DFT results

RhScSi3 [Cmmm, #65], platinum-on-rhodium substitution (Pt(Rh)), 25% Pt by rVV10 → electronic DOS in a window of about ±0.4 eV centered on the Fermi energy 0.393 states/eV per atom